DFT results

Within HSE, lanthanum silver oxysulfide (LaAgOS) [P4/nmm, no. 129] is found to have a theoretical direct band gap of 2.38 eV and a theoretical band gap in the presence of spin-orbit coupling of 2.37 eV.
the calcium vanadium fluoride CaVF4 [I4_1md, no. 109] was studied in r2SCAN+U, where its theoretical direct band gap equals 2.39 eV.